According to PET-OMAD-S (machine-learned potential), TaNb4CN4 in Amm2 (+1.5% shear strain between [010] and [100]) has an energy relative to the unstrained structure of 1.307 meV per atom and a shear stress component of 2.557 GPa.

According to SevenNet-0+D3(BJ) (machine-learned potential), ordered Sc0.8Al0.2N in R-3m (+2.4% shear strain between [11-20] and [1-100]) has an energy relative to the unstrained structure of 2.055 meV per atom and a shear stress component of 2.607 GPa.

According to PET-OMat-S (machine-learned potential), Pt2Ni2GeSi3 in Pm (-0.8% biaxial strain in the (001) plane) has an energy relative to the unstrained structure of 1.306 meV per atom and a mean in-plane normal stress in the tension-positive convention of -1.849 GPa.

According to r2SCAN, HfGeZrTiO8 in I-4 (+2.4% biaxial strain in the (001) plane) has an energy relative to the unstrained structure of 16.88 meV per atom and a mean in-plane normal stress in the tension-positive convention of 10.87 GPa.

At the PBE level, TiWO5 in Pmm2 (+1.6% uniaxial strain along [010], other dimensions held) shows an energy relative to the unstrained structure of 2.279 meV per atom and a uniaxial stress σ (positive in tension) of 3.755 GPa.

According to LDA, 2H-silicon (+4.5% biaxial strain in the (0001) plane) has an energy relative to the unstrained structure of 52.73 meV per atom and a mean in-plane normal stress in the tension-positive convention of 8.738 GPa.

At the r²SCAN+D3(BJ) level, ordered Zr0.5Ti0.5Se2 in P2/m (+1.2% biaxial strain in the (100) plane) shows an energy relative to the unstrained structure of 2.683 meV per atom and a mean in-plane normal stress in the tension-positive convention of 1.625 GPa.

At the PET-MAD-S 1.6 (machine-learned potential) level, AuGaTe2 in P3m1 (-1% biaxial strain in the (0001) plane) shows an energy relative to the unstrained structure of 1.905 meV per atom and a mean in-plane normal stress in the tension-positive convention of -0.968 GPa.